| crystal | space group | theory | remark | bulk modulus [GPa] | measured |
|---|---|---|---|---|---|
| Ba3Sr2Ca | Cmmm | PBEsol | - | 11 | - |
| intermetallic Y3Ir2Pd | Cmmm | HSE06 | - | 122 | - |
| sodium rhodium sulfide (NaRhS2) | P-3m1 | PBEsol | - | 74 | - |
| AgInS2 | C2/m | PBEsol | - | 62 | AgInS2 (chalcopyrite, I-42d): bulk modulus 54.1 GPa |
| intermetallic La4Ir4Zn3Pd | P2/m | PBEsol | - | 133 | - |
| intermetallic VNi2Zn | P4/mmm | PBEsol | - | 197 | - |
| intermetallic Ta4VNi | Amm2 | PET-OMat-S (machine-learned potential) | - | 189 | - |
| iron aluminum germanide (Fe3AlGe) | R-3m | MACE-MPA-0 (machine-learned potential) | - | 112 | - |
| SiTeS | C2 | r2SCAN+D3(BJ) | - | 12 | - |
| La4CoTe2 | I4/mmm | PBEsol | - | 59 | - |
| intermetallic Zr2NiPt | Pmc2_1 | MACE-MPA-0 (machine-learned potential) | - | 137 | - |
| cesium sodium platinum arsenide (CsNaPtAs2) | Cmcm | PET-OMat-S+D3(BJ) (machine-learned potential) | doubtful: it relaxed to a cell whose proportions differ from the given one's by over 8% | 27 | - |
| SrZnCl4 | I41/a | SevenNet-0 (machine-learned potential) | - | 33 | - |
| intermetallic TiPt2Ga | P6_3/mmc | PET-OMat-S (machine-learned potential) | - | 179 | - |
| intermetallic MgRuNiAl | F-43m | PBEsol | - | 156 | - |
| intermetallic Fe2Al | P-3m1 | PBEsol | - | 170 | - |